[GGA-PBE] ReTeMoO₉ in Amm2, constrained to the CrTeMoO₉ lattice (remark: doubtful): density of states within about 0.4 eV of the Fermi level = 0.186 states/eV per atom
[GLLB-SC] NaTlSb₂Se₄ in C2/m, under uniaxial strain of +2% in the [001] direction: theoretical smallest direct gap = 0.977 eV
[WC] Sr2N in R-3m, +0.8% uniaxial strain along [0001] (remark: without LO-TO splitting): highest zone-center phonon = 372 cm⁻¹
[HSE06@PBE] PbZrO₂Se in P4/mmm, under 7.5 GPa pressure: theoretical band gap = 1.30 eV